First-principles data

DFT (r2SCAN) predicts that the Cu-N pair (Cu on Ru's site and interstitial N) in hexagonal Ru in No. 194 (cell with 96 lattice sites, defect–defect distance 2.02 Å, 2 bridging host atoms, N 5-fold coordinated to Ru) has a shortest N-Ru distance of 2.00 Å.
DFT (r2SCAN) predicts that an O atom (bonded to 2 In and 2 Zn; 2.96 Å from the defect) at an O vacancy holding two H (charge 0; as two H on metals; the missing O was bonded to 4 Zn; nearest metals Zn at 1.7 Å, Zn at 2.0 Å, Zn at 2.1 Å, Zn at 2.6 Å and In at 3.1 Å) in amorphous oxide of In and Zn in the atomic ratio 1:5 (remark: not checked against measurements; a learned potential made the glass; with the core hole its sign may differ) has an initial-state O 1s binding-energy shift (relative to its element's mean in the defect-free film) of 0.16 eV and an initial-state O 1s binding-energy shift (relative to the same atom without the defect) of 0.21 eV.
RPBE gives Nb impurity at the Sigma 11 (113) symmetric tilt boundary about [1-10] in fcc Ir (1 solute atom per 0.86 nm²) (remark: the same calculation in r2SCAN missed its lab check) a segregation energy from a substitutional site in bulk Ir (negative if bound) (most stable site) of -0.09 eV.
r²SCAN ΔSCF predicts that the amorphous oxide of In and Ga in the atomic ratio 1:2 (defect-free, melt-quenched sample 4) (remark: such values missed their lab check; a learned potential made the glass) has a change in the mean binding-energy difference O 1s less In 3d (relative to crystalline In2O3) of 0.13 eV and a change in the mean binding-energy difference O 1s less Ga 2p (relative to crystalline β-Ga2O3) of -0.31 eV.